crystal  space group  case  method  remark  result
tetragonal YPdSn<sub>2</sub>  P4/nmm  119Sn Mössbauer spectrum  DFT (r2SCAN)  -  average Mössbauer isomer shift (IS) referenced to CaSnO<sub>3</sub> or SnO<sub>2</sub> 2.10 mm/s
monoclinic Cs<sub>2</sub>NbBr<sub>4</sub>F<sub>2</sub>  C2/m  -  r2SCAN+rVV10 shifted to the HSE06 gap  -  n(0) 1.75; ε<sub>inf</sub> 3.08; refractive index at 589 nm 1.79; Δn(λ → ∞) 0.120; birefringence at a wavelength of 589 nm 0.145; threshold energy for direct absorption of 1 per micrometer 3.08 eV
monoclinic KMg<sub>2</sub>MoF<sub>8</sub>  C2/m  -  r2SCAN+U  -  m<sub>e</sub>* at 3° from the (100) plane normal 0.65 mₑ; conduction-band effective mass normal to that direction 0.57 mₑ
Ac2AgUS6  R3  -  r2SCAN+rVV10  -  electron effective mass 4.00 mₑ
tetragonal Pd<sub>9</sub>PtCu<sub>2</sub>  P4/mmm  -  DFT (r2SCAN)  -  PDOS(E<sub>F</sub>) of palladium 4d orbitals per eV per atom of Pd 1.39; PDOS(E<sub>F</sub>) of platinum 5d orbitals per eV per atom of Pt 1.82; PDOS(E<sub>F</sub>) of copper 3d orbitals per eV per atom of Cu 0.28
tetragonal Sr<sub>2</sub>FeVO<sub>6</sub>  P4/mmm  -  r2SCAN+U  -  logarithmic derivative of the magnetic moment with respect to volume 0.24; bulk modulus 164 GPa
monoclinic NaCuAsO<sub>4</sub>  P2<sub>1</sub>/c  -  r2SCAN+U  -  net magnetic moment μ 0.0 μ_B/atom
tetragonal Dy<sub>2</sub>Au<sub>2</sub>In  P4/mbm  -  DFT (r2SCAN)  -  interband imaginary permittivity ε″ at 3 eV 13; interband imaginary permittivity ε″ at 5 eV 5.4
monoclinic MgRh<sub>2</sub>Zn<sub>2</sub>  C2/m  -  DFT (r2SCAN)  -  interband imaginary permittivity ε″ at 3 eV 10; interband imaginary permittivity ε″ at 5 eV 6.9
monoclinic Y<sub>6</sub>AsTe<sub>2</sub>Se<sub>3</sub>  C2/m  -  r2SCAN+rVV10  -  shear modulus of elasticity 40.0 GPa; Young's modulus 102 GPa; Poisson ratio 0.27; theoretical density 5.95 g/cm3; bulk modulus 75.4 GPa; elastic anisotropy index Aᵁ 1.7
monoclinic Na<sub>4</sub>ScSbO<sub>6</sub>  C2  -  DFT (r2SCAN)  -  band gap pressure coefficient 59.0 meV/GPa; theoretical change in band gap per unit volumetric strain -5.31 eV; theoretical volume deformation potential of the minimum direct band gap -5.06 eV; bulk modulus 90.0 GPa
tetragonal Sc<sub>2</sub>PdGa<sub>9</sub>  P4/mmm  -  DFT (r2SCAN)  -  plasma energy 5.03 eV; rms band velocity at the Fermi level 7.54 ×10⁵ m/s; bulk resistivity × electron mean free path 15.9 ×10⁻¹⁶ Ω m²; minimum plasma energy ħω_p 4.33 eV; maximum Drude plasma frequency 5.35 eV; resistivity–mean free path product along the best axis 14.0 ×10⁻¹⁶ Ω m²
PrAg2In  Fm-3m  -  DFT (r2SCAN)  -  plasma energy 4.37 eV; rms band velocity at the Fermi level 7.01 ×10⁵ m/s; bulk resistivity × electron mean free path 18.7 ×10⁻¹⁶ Ω m²
triclinic C<sub>14</sub>H<sub>22</sub>O<sub>4</sub>  P-1  -  r2SCAN+rVV10  -  average Bader charge of C 0.25 e; average Bader charge of H 0.06 e; average Bader charge of O -1.18 e
orthorhombic La<sub>11</sub>Pd<sub>4</sub>Zn<sub>9</sub>  Cmmm  -  DFT (r2SCAN)  -  shortest Zn–Zn bond length 2.84 Å; d<sub>NN</sub>(Pd–Zn) 2.95 Å; d<sub>NN</sub>(La–Pd) 2.98 Å; d<sub>NN</sub>(La–Zn) 3.22 Å
monoclinic Pd<sub>8</sub>SbAs<sub>2</sub>  C2/m  -  DFT (r2SCAN)  -  volume per atom 16 Å³/atom
monoclinic Cs<sub>2</sub>CePmS<sub>4</sub>  P2/m  -  hybrid DFT (HSE06)  4f levels left out  theoretical smallest direct band-gap energy E<sub>g</sub>,dir 2.74 eV
triclinic C<sub>6</sub>H<sub>4</sub>BClFIO<sub>2</sub>  P-1  -  r2SCAN+rVV10  -  ΔE<sub>f</sub> -0.5 eV/atom
tetragonal Fe<sub>2</sub>NiPd  I4/mmm  -  DFT (r2SCAN)  -  saturation magnetization 1.64 T; spin polarization of the density of states at the Fermi level -57 %
orthorhombic YGa<sub>5</sub>  Cmmm  -  DFT (r2SCAN)  -  Y-site V<sub>zz</sub> 0.92 ×10²¹ V/m²; (V<sub>xx</sub> − V<sub>yy</sub>)/V<sub>zz</sub> at the Y site 0.73
trigonal KAg<sub>3</sub>Mn(CN)<sub>6</sub>  P312  -  DFT (r2SCAN)  -  K/G 3.24; longitudinal sound velocity v<sub>L</sub> 3.58 km/s; sound velocity v<sub>T</sub> (shear mode) 1.68 km/s; average sound velocity 1.89 km/s; θ<sub>D</sub> 210 K; amorphous limit of the lattice thermal conductivity 0.54 W/m·K
monoclinic Na<sub>3</sub>CrO<sub>4</sub>  P2<sub>1</sub>  -  r2SCAN+U  -  average chromium spin moment with its induced spin polarisation included 1 μ_B
monoclinic Na<sub>2</sub>AgPaSe<sub>4</sub>  P2/m  -  r2SCAN+rVV10 shifted to the HSE06 gap  -  refractive index n<sub>b</sub> at 589 nm 2.37; refractive index n for 589 nm light polarised almost normal to the a–b plane 2.66; principal refractive index at 589 nm (6° from a) 3.79
tetragonal Mg<sub>2</sub>RhAu<sub>4</sub>  I4/mmm  -  DFT (r2SCAN)  -  PDOS(E<sub>F</sub>) of rhodium 4d orbitals per eV per atom of Rh 0.53; PDOS(E<sub>F</sub>) of gold 5d orbitals per eV per atom of Au 0.071